Simulation summary

Al(CH$_3$)$_2$Cl on Mo(110) was studied in detailed balance with unit sticking on optB88-vdW//rev-vdW-DF2 (remark: the same calculation in rev-vdW-DF2 missed its lab check on binding energies; some starts fell apart, so it may be short-lived), where its log10 of the desorption rate constant in s⁻¹ (200 °C) equals -2.1, its log10 of the desorption rate constant in s⁻¹ (300 °C) equals 1.4 and its log10 of the desorption rate constant in s⁻¹ (400 °C) equals 3.9.